Simulation summary

[r2SCAN on r2SCAN+rVV10 geometries] hydroxylated monoclinic HfO2(-111) surface (2.3 terminal OH/nm², 2.3 bridging OH/nm²), surface Hf atom (bonded to 6 O, and to N of the adsorbate; 1.8 Å below the adsorbate-free surface's top heavy atom; one of 2 alike) beside the adsorbed product of the step O-Hf(C5H5)(NMe2)2* + O3 → O-Hf(NMe2)2(C5H5O3)* (earlier: HfCp(NMe2)3 binds at O-H and loses NMe2 as HNMe2), adsorbate coverage of 0.76 per nm² (remark: the product may have lower forms): Bader charge of Hf (ground state) = 2.64 e, Bader charge of Hf (with the core hole, counting its charge) = 2.76 e, range of the initial-state Hf 4f7/2 shifts over the like atoms (highest less lowest) = 0.10 eV
[r2SCAN on r2SCAN+rVV10 geometries] AlN(10-10), with one NH2 on each top Al and one H on each top N, Hf atom (in C6H18HfN3; bonded to 3 N, and to 2 N of the surface) of the adsorbed product of the step N-H* + Hf(NMe2)4 → N-Hf(NMe2)3* + HNMe2, coverage 1.08 per nm² (remark: the product may have lower forms): Bader charge of Hf (ground state) = 2.40 e, Bader charge of Hf (with the core hole, counting its charge) = 2.40 e, adsorbate's gain of Bader electrons with the core hole (which overstates the charge transfer) = 0.31
[r2SCAN on r2SCAN+rVV10 geometries] a-SiO2 (4.1 OH/nm²), Hf atom (in a molecule with no bond to the surface; bonded to O and 11 C) of intact adsorbed Hf(MeCp)2Me(OMe), adsorbate coverage of 0.69 per nm² (remark: one small patch, and a learned potential made the glass; the surface is metastable, as it has a lower form): Bader charge of Hf (ground state) = 2.20 e, Bader charge of Hf (with the core hole, counting its charge) = 2.11 e, adsorbate's gain of Bader electrons with the core hole (which overstates the charge transfer) = 0.06
[r²SCAN] monoclinic HfO2(010) slab contacted on both sides by TiN(001), with a surplus of 3.7 O atoms nm⁻², Hf atom (bonded to 8 O at 2.14 to 2.28 Å; 3.1 Å into the monoclinic HfO2(010) from the electrode's outer plane) in a stack (remark: one small model of the interface): Bader charge of Hf (ground state) = 2.75 e, gain of electrons on the atom with a core hole (in the bands within about 1 eV of the Fermi level) = 0.40
[r2SCAN on r2SCAN+rVV10 geometries] hydroxylated m-ZrO2(-111) slab with 4.5 bridge-bonded OH per nm² of surface, Hf atom (in C7H11HfN; bonded to N and 5 C, and to 2 O of the surface) of the adsorbed product of the step O-H* + O-Hf(C5H5)(NMe2)2* → (O)2Hf(C5H5)(NMe2)* + HNMe2 (earlier: HfCp(NMe2)3 binds at O-H and loses NMe2 as HNMe2), adsorbate coverage of 0.75 per nm² (remark: the product may have lower forms): Bader charge of Hf (ground state) = 2.37 e, Bader charge of Hf (with the core hole, counting its charge) = 2.40 e, adsorbate's gain of Bader electrons with the core hole (which overstates the charge transfer) = 0.45
[r²SCAN] ordered Hf0.5Zr0.5O2 in #7, Si-vacancy pair (SiHf–VO), polar orthorhombic phase, Hf and Zr in alternate (001) planes, charge -2, on the O site with 2 Hf at 2.04 to 2.13 Å and 1 Zr at 2.17 Å, atom: Hf with 6 O at 2.05 to 2.42 Å and 1 Si at 2.89 Å, 2.1 Å from the defect: Bader charge of Hf (ground state) = 2.47 e, change in the Bader charge of Hf (from the perfect crystal) = -0.19 e